Formula	Case	Functional	Remark	Minimum bond distance r_min(Sc–C) [angstrom]	Length of the longest scandium–carbon bond [angstrom]	min. Sc-O bond length (to surface) [angstrom]	Maximum Sc–O bond distance to the substrate [angstrom]	Height h above the top non-H atom of the adsorbate-free slab [angstrom]
α-cristobalite SiO2(101) with 4.9 Q³ silanols/nm²	Sc atom (in C10H10O3Sc; bonded to 6 C, and to 2 O of the surface) of the adsorbed product of the step O-Sc(C5H5)2* + O3 → O-Sc(C5H5)(C5H5O3)* (earlier: ScCp3 binds at O-H and loses Cp as CpH), adsorbed at an areal density of 0.61/nm²	r2SCAN+rVV10	the product may have lower forms	2.31	2.49	1.95	2.23	1.1